DFT results

Compound; Case; Method; Remark; q_Bader(reacting N) at the TS [e]; q_Bader(reacting Si) at the TS [e]; q_Bader(reacting F) at the TS [e]; q_Bader(reacting H) at the TS [e]
β-Si3N4(10-10) slab capped with 4.5 NH2/nm² and 4.5 NH/nm²; etch step (*N)3Si(NH2) + HF(g) → (*N)2SiF(NH2) + *NH (HF breaking the Si-N back bond), A_cell = 1.32 nm²; r²SCAN+rVV10; charges from the smooth valence density; -2.12; 3.03; -0.82; 0.57